First-principles data

1. BaAuIn2 [Cmcm]: r2SCAN meta-GGA electrons per atom (filled shells, In 5p) 2.4, band centre from the Fermi level (filled shells, In 5p) -2.50 eV
2. SrTiPt [P4/nmm]: r2SCAN meta-GGA mean interband ε2 from 800 to 2500 nm 13
3. C36H34O4 [P-1]: r²SCAN+rVV10 electrons per atom (filled shells, C 2p) 2.8, band centre from the valence band top (filled shells, C 2p) -5.46 eV, electrons per atom (filled shells, H 1s) 0.7, band centre from the valence band top (filled shells, H 1s) -6.03 eV, electrons per atom (filled shells, O 2p) 4.3, band centre from the valence band top (filled shells, O 2p) -5.10 eV
4. Sc4ZnSnN2 [P-6m2]: r2SCAN meta-GGA states at the Fermi level 0.58 per eV per atom
5. LaScZnGa [F-43m]: r2SCAN meta-GGA electrons per atom (filled shells, Zn 3d) 9.9, band centre from the Fermi level (filled shells, Zn 3d) -7.28 eV, electrons per atom (filled shells, Ga 4s) 1.3, band centre from the Fermi level (filled shells, Ga 4s) -6.00 eV, electrons per atom (filled shells, Ga 4p) 2.6, band centre from the Fermi level (filled shells, Ga 4p) -1.77 eV
6. zircon-type TmVO4: r²SCAN shifted to the HSE06 gap refractive index at 589 nm (across c) 2.03, refractive index at 589 nm (along c) 2.22
7. Cs8Sb2Po [Immm]: r²SCAN+rVV10 volume 51 Å³ per atom
8. Zr6ZnGa [P4/mmm]: r2SCAN meta-GGA computed band gap 0.0 eV